Simulation summary

crystal; space group; case; method; defect's acceptor level by HSE06, above the valence-band top [eV]
cubic PtRb2H6; No. 225; barium dopant on a rubidium site; HSE06; 5.08